Compound; Space group; Case; Theory; Theoretical electronic band gap [eV]
Cu2Sb2Se5; C2/m; freestanding sheet, 2 layers; LDA; 0.00